formula & case & method & remark & ²⁹Si isotropic hyperfine coupling constant [MHz] & A$_{dip}$(²⁹Si) (A∥ = A$_{iso}$ + 2A_dip) [MHz] \\
\hline
zinc-blende SiC & $\mathrm{N_{C}}$–$\mathrm{C_{Si}}$ pair, 3C polytype, charge 0, spin 1/2, about C3v symmetry, nucleus: Si with 4 C at 1.87 to 1.91 Å, 2.66 Å from the atom with the most spin, mean of 3 alike & DD-PBE0 on HSE06 geometries & the isotropic part lacks core polarization & -40.3 & -2.69 \\
Si & $\mathrm{Bi_{Si}}$ center, charge 0, spin 1/2, about Td symmetry, nucleus: Si with 4 Si at 2.36 Å, 3.86 Å from the atom with the most spin, mean of 12 alike & HSE06 & the cell is far too small for this state; the isotropic part lacks core polarization & -0.26 & -0.58 \\